DFT results

| formula | space group | system | functional | result |
|---|---|---|---|---|
| In3Mg4 | Immm | (001) facet, 11.1 Å thick layer | DFT (PBEsol) | calculated band gap 0.0 eV |
| MoTi5Si2 | P-4m2 | - | EV93 | N(E) within ~0.4 eV of E_F 1.303 states/eV per atom |